Simulation summary

| formula | symmetry | theory | mean distance from the Zr site to its 16 nearest neighbours [Å] |
|---|---|---|---|
| NiSiZr | C2/m | r2SCAN | 3.008 |